First-principles data

Formula; Method; Activation barrier from the separately adsorbed reactants [eV]
conversion of adsorbed CCHCHCCHO and adsorbed oxygen into adsorbed CCHCHCCO and adsorbed OH on Rh(211); RPBE//rev-vdW-DF2; 1.69